Simulation summary

| formula | symmetry | case | functional | harmonic mean of the directional hole effective masses [m_0] |
|---|---|---|---|---|
| Ruddlesden-Popper strontium orthotitanate | - | (001) biaxial strain, ε = +1.5% | LDA | 1.504 |
| YAuTe2 | P-3m1 | - | TASK | 0.222 |